Simulation summary

Formula  Symmetry  Case  Method  Remark  Result
Hf interstitial within a freestanding 1T-HfS2 monolayer  -  -  r2SCAN+rVV10  a carrier spreads over the cell; the same atoms are lower as another defect; such values missed their lab check  (1+/0) CTL above the VBM 1.42 eV; (1+/0) CTL below the CBM 0.21 eV; charge-state transition energy E(+1/0) on the absolute vacuum scale -5.29 eV
gaseous IrOCl2⁺  -  singlet, cation of: dichlorooxoiridium  ωB97M-V//ωB97X-D3(BJ)  -  Eel(S = 1) − Eel(S = 0) 0.23 eV
Hf(OH)4(H2O)2(aq) + H⁺ + HSO3⁻ = Hf(SO3)(OH)2(H2O)3(aq) + H2O  -  ligand, in any protonation state: sulfite  PBE0-D3(BJ)/SMD//B3LYP-D4 with no outer waters and a literature proton hydration energy  not checked against measurements, and ωB97M-V/SMD's mean absolute error on binding constants is 8.1 log units  log K at 25 °C 10.1
WSi2  No. 139  slip by 1/2[1-11] on the (110) plane, interplanar spacing at the slip plane 2.29 Å, 2% biaxial compressive strain in the slip plane  PBEsol on r2SCAN geometries  not checked against measurements  γus (normal relaxation only) 2509 mJ/m²
CCHCH(O)CH2CC* → CCCH2CH(O)CC* + H* on W(110)  -  -  optB88-vdW//rev-vdW-DF2  the same calculation in rev-vdW-DF2 missed its lab check  activation energy (Ea) relative to the adsorbed reactant state 0.93 eV
PtSi  Pnma  randomly placed Pt atoms on Si sites, 12.0 per 100 lattice sites, or 24% of the Si sites, atoms at rest, averaged over directions  PBEsol + Kubo-Greenwood  not checked against measurements; the perfect host distorts too; part may come from the host's own distortion; the lattice partly rebuilt itself on relaxing; a cell changed shape, which a film might not allow  residual resistivity ρ0 162 μΩ cm; specific residual resistivity of the defects ρ0/c 14 μΩ cm per % of sites
amorphous InGaZnO_x (In/Ga/Zn molar ratio 5/1/6)  -  O atom (of a hydroxyl; neighbours In at 2.15 Å (which has 6 O), In at 2.19 Å (6 O), In at 2.37 Å (5 O); H at 0.971 Å; 0.97 Å from the defect) at interstitial H (charge +1; as a hydroxyl; nearest metals In at 2.6 Å, In at 2.6 Å, In at 2.7 Å, In at 2.8 Å and Zn at 3.5 Å), 1 eV broadening, energies calibrated against the measured ZnO peak  r2SCAN with a full core hole  such values missed their lab check; a learned potential made the glass; includes a lasting rearrangement of the glass  rising-edge energy at 0.25 Mb in the O K-edge absorption spectrum 533.24 eV; centre of gravity of the oxygen K-edge X-ray absorption spectrum over 528–548 eV 539.29 eV; O K-edge NEXAFS peak position (1st of 3) 535.5 eV; hν at the 2nd of 3 O K-edge absorption maxima 539.6 eV; O K-edge XANES peak position (peak 3 of 3) 543.3 eV
InGaZnO4 with an amorphous structure  -  Zn atom (neighbours O at 2.00, 2.09, 2.09 and 2.17 Å; H at 1.71 Å; nearest metal In at 3.01 Å; 1.71 Å from the defect) at an O vacancy holding two H (charge 0; as two H on metals; the missing O was bonded to 2 Ga and 1 Zn; nearest metals Ga at 1.9 Å, Zn at 2.1 Å, Ga at 2.5 Å, Ga at 3.1 Å and Zn at 3.4 Å)  LAK on r2SCAN geometries  such values missed their lab check; a learned potential made the glass  ⁶⁷Zn quadrupole coupling C_Q (eQV_zz/h) 15.2 MHz; asymmetry parameter of the nuclear quadrupole interaction 0.75
initially bare Cu(111), after adsorbing 1.5 S per nm²  -  0.66 nm² cell  r2SCAN+rVV10  this method missed its lab check on level shifts  E_vac − EF 5.23 eV; change in work function from the unmodified surface 0.29 eV
amorphous In-Ga-Zn oxide (In:Ga:Zn = 2:1:1)  -  O atom (bonded to 1 In, 1 Ga and 1 Zn; 2.92 Å from the defect) at interstitial H (charge +1; as a hydroxyl; nearest metals Zn at 2.5 Å, In at 2.5 Å, In at 2.6 Å, Ga at 2.7 Å and In at 3.1 Å)  LAK on r2SCAN geometries  such values missed their lab check; a learned potential made the glass  ¹⁷O NMR quadrupolar coupling parameter C_Q 3.61 MHz
amorphous LaAlO3  -  reaction La-O + NH3 → La-NH2 + H-O of one molecule with one La-O bond, at one 2.59 Å bond picked as typical, with the attacked La bonded to 7 O, and the leaving O to 1 Al and 3 La at angles of 92°, 99° and 102° to the bond  PBE0-D3(BJ) on r2SCAN+rVV10 geometries  a learned potential made the glass; a higher saddle may lie on the way  computed Γ-point band gap of the cell at the transition state 6.03 eV
dissociative electron attachment to gas-phase FeOF yielding FeO⁻ + F  -  -  r2SCAN-D4//ωB97X-D3(BJ)  not checked against measurements; a ground state's spin is unsure  0 K thermochemical limit for the reaction 3.64 eV
HCOOH* dissociation into HCO* and OH* on Ru(0001)  -  -  optB88-vdW//rev-vdW-DF2  the same calculation in rev-vdW-DF2 missed its lab check  activation energy (Ea) relative to the adsorbed reactant state 0.25 eV; energy of the activated complex relative to the reactant in the gas phase -0.61 eV
beta-Si3N4  -  manganese-on-silicon substitution, charge -1, spin 2, about Cs symmetry, nucleus: Si with 4 N at 1.69 to 1.75 Å, 3.1 Å from the atom with the most spin, mean of 2 alike  PBEsol on HSE06 geometries  the isotropic part lacks core polarization  ²⁹Si isotropic hf coupling (Axx + Ayy + Azz)/3 -6.93 MHz; axial component b of the ²⁹Si hyperfine tensor (A∥ = a + 2b) -0.65 MHz
3C-SiC crystal (F-43m) with 1.5×10²¹ tellurium atoms per cubic centimeter incorporated on 3.12% of its silicon sites  -  ordered neutral dopants, r2SCAN lattice parameters of the pristine host, site symmetry -43m, spin-orbit coupling neglected  HSE06 on r2SCAN geometries  not checked against measurements  computed undoped band-gap energy Eg0 2.223 eV
H-terminated Si(111) (one H per surface Si atom)  -  etch step (*Si)3Si• + CF4(g) → (*Si)3SiF + CF3(g) (the dangling bond taking F from CF4), simulation box with 1.15 nm² in-plane area  HSE06-D3(BJ)//r2SCAN+rVV10  this method missed its lab check on barriers; semilocal DFT tends to lower or remove radicals' barriers  activation energy from the adsorbed state 1.55 eV; transition-state energy relative to the separated reactants 1.43 eV; ΔE‡_rev (adsorbed products → TS) 1.72 eV; max(E_later − E_earlier) over all pairs of states on the reaction pathway, desorption included 1.55 eV